Computed values

HSE06 gives 2H-barium nickelate in P6_3/mmc, hexagonal a calculated smallest direct gap of 3.257 eV.
LDA predicts that Cr5Co3 in Cmmm has a net moment of 0.13 μB/atom.
PBEsol gives KLuO2 in P6_3/mmc, hexagonal a volume of 14.9 Å³/atom.
MACE-MPA-0 (machine-learned potential) gives Ni6ZnGe in P-6m2, hexagonal an elastic constant C44 of 46.26 GPa, a Poisson's ratio (Hill average) of 0.345, a longitudinal speed of sound in a polycrystal of 5.273 km/s, a transverse speed of sound in a polycrystal of 2.565 km/s and an elastic Debye temperature of 381.2 K.
rev-vdW-DF2 gives octasulfur monoxide in Pca2_1, orthorhombic (at 6 GPa) (remark: doubtful) a hole mass (harmonic mean over directions) of 1.131 m_e.
PBEsol gives Ba2LaSbO6 in P4/mmm an energy of formation of -2.49 eV/atom.
MVS gives cubic pyrochlore calcium pyrotantalate (-1% strain applied along the [110] axis) a mean electron mass of 0.72 m_e.
PBEsol gives Zr3GeAs in Cmcm, orthorhombic a calculated band gap of 0.00 eV.
LDA predicts that InTe2 in P-3m1, trigonal has a density of states within about 0.2 eV of the Fermi level of 0.619 states/eV per atom and a mean Fermi velocity of 7.324 10⁵ m/s.
HSE06 gives Mg2Be4Se3Te3 in P3m1, trigonal a density of 4.277 g/cm³, a mean distance to the nearest neighbour of 2.376 Å, a lattice constant a of 3.979 Å, a lattice constant c of 19.95 Å and a mean distance from the Mg site to its 4 nearest neighbours of 2.608 Å.
PBEsol+DMFT predicts that Fe2NiB in I-4, tetragonal has a calculated band gap of 0.00 eV.
HSE06 gives BaLa2Se3 in P-3m1, trigonal a calculated band gap of 0.00 eV.
PBEsol predicts that ZrFe6Ge4Si2 in P6/mmm (remark: doubtful) has a density of states within about 0.4 eV of the Fermi level of 0.906 states/eV per atom and a largest spin moment on one atom of 1.418 μB.
PET-OMat-S (machine-learned potential) gives NbV2P in Cmcm, orthorhombic (-3% equibiaxial strain in (001), other strain components zero) an energy relative to the unstrained cell of 38.39 meV/atom and a mean in-plane stress, positive in tension of -15.60 GPa.
optPBE-vdW predicts that LaFe2AlO6 in P4/mmm, tetragonal has a net moment of 0.53 μB/atom.
r2SCAN predicts that ZnTa2O6 in C2 (+1.2% biaxial strain in the (001) plane) has a longest distance from O to its first shell of neighbours of 2.168 Å and a strain normal to the (001) plane of -1.059 %.
HSE06 gives U2PtC2 in I4/mmm, tetragonal (remark: doubtful) a volume of 16.3 Å³/atom.
PBEsol predicts that V2CoNiSi2 in P-4m2, tetragonal has a calculated band gap of 0.00 eV.
HSE06 predicts that Bi4Se3Te3 in R3m, rhombohedral has a calculated band gap of 0.60 eV.
PBEsol gives Pd2Ni in I4/mmm, tetragonal (collinear AFM, moments changing sign from one (001) plane to the next) a net moment of 0.00 μB/atom.
r2SCAN predicts that LiYbTe2 in P4/mmm, tetragonal has a volume of 27.5 Å³/atom.
PBE0 gives Ag4CuAuTa2Te8 in I-4m2, tetragonal a calculated smallest direct gap of 2.701 eV.
PBEsol gives V2Cu5Pd in P-4m2, tetragonal a reflectance at 589 nm of 53.04 %, a refractive index at 589 nm of 4.116, a refractive index at 193 nm of 1.657 and an extinction coefficient at 193 nm of 1.921.
r2SCAN predicts that TiRu6Si5 in Cmmm, orthorhombic has a lattice constant a of 4.146 Å, a lattice constant b of 12.47 Å, a lattice constant c of 5.867 Å, a density of 8.704 g/cm³, a mean distance to the nearest neighbour of 2.517 Å and a shortest distance from Ru to its first shell of neighbours of 2.501 Å.